{"formula": "Cs2SnCl4I2", "sg": "I4/mmm", "xc": "PBEsol", "hole mass (harmonic mean over directions) [m_e]": 1.049, "shear modulus (Hill average) [GPa]": 5.31, "Young's modulus (Hill average) [GPa]": 13.75, "elastic constant C11 [GPa]": 20.53, "elastic constant C12 [GPa]": 7.29, "elastic constant C13 [GPa]": 9.02}
{"formula": "KAgF6", "sg": "R-3m", "xc": "LDA", "remark": "without LO-TO splitting", "top optical phonon [cm-1]": 641}
{"formula": "BeAg2Br4", "sg": "I-42m", "xc": "HSE06", "computed band gap [eV]": 3.81}
{"formula": "SrPd4Ag", "sg": "F-43m", "xc": "HISS", "volume [Å³/atom]": 18.7}
{"formula": "MgIn2SnAs4", "sg": "I-42m", "xc": "PBEsol", "bulk modulus [GPa]": 53}
{"formula": "Y2SnMoO8", "sg": "I-4", "xc": "HSE06", "energy of formation [eV/atom]": -2.67}
{"formula": "BeZnCd2S4", "sg": "P-42m", "xc": "SevenNet-0 (machine-learned potential)", "energy of formation [eV/atom]": -0.73}
{"formula": "In2GaAlP4", "sg": "Pm", "case": "-1% [010] uniaxial strain", "xc": "HSE06", "volume [Å³/atom]": 22.9}
{"formula": "BaMg2O3", "sg": "Immm", "case": "+1.6% equibiaxial strain in (100)", "xc": "r2SCAN", "lattice constant a [Å]": 3.541, "lattice constant b [Å]": 4.231, "lattice constant c [Å]": 10.73, "density [g/cm³]": 4.835, "mean distance to the nearest neighbour [Å]": 2.163, "shortest distance from Ba to its first shell of neighbours [Å]": 2.758}
{"formula": "iron monoaluminide (FeAl)", "sg": "Cmcm", "xc": "PBEsol", "lowest optical phonon at the zone centre (negative if imaginary) [cm⁻¹]": 138.2}
{"formula": "Rb3CdH5", "sg": "I4/mcm", "case": "(001) biaxial strain, ε∥ = +2.4%, ε⊥ = 0", "xc": "PBEsol", "energy relative to the unstrained cell [meV/atom]": 2.222, "mean in-plane stress, positive in tension [GPa]": 0.681}
{"formula": "KAgZrF6", "sg": "P312", "case": "under 20 GPa", "xc": "HSE06", "volume [Å³/atom]": 12.9}
{"formula": "Ga3B4P7", "sg": "I-4m2", "case": "(100) biaxial strain, ε∥ = -3%, ε⊥ = 0", "xc": "PBEsol", "energy relative to the unstrained cell [meV/atom]": 28.15, "mean in-plane stress, positive in tension [GPa]": -10.65}
{"formula": "Mn2W", "sg": "C2/m", "xc": "PBEsol", "bulk modulus [GPa]": 255}
{"formula": "BaMg2P2", "sg": "I4/mmm", "xc": "DD-PBE0", "computed band gap [eV]": 1.25}
{"formula": "Au2AsPSe8", "sg": "C2", "xc": "r²SCAN+D3(BJ)", "energy of formation [eV/atom]": 0.00}